Computed values

a shorted capacitor of tetragonal (P4mm) BaTiO3 (001) between Pt(001) electrodes, 17 cation planes thick, ending in TiO2, fcc Pt strained to fit the film, abrupt single-domain model, with Al in place of all the outermost cations at its top interface, polarized toward the top interface, reached by spontaneous reversal from the opposite polarity, at the interface that the polarization points toward
functional: r2SCAN+rVV10
remark: not checked against measurements
distance from the film's outermost cations to the electrode's first plane: 2.18 Å
buckling of the electrode's first plane: 0.00 Å
Bader charge of the nearer half of the electrode: 0.62 e/nm²
mean Bader charge of the film's outermost O: -1.37 e
greatest height of the film's O beyond its outermost cations: 0.06 Å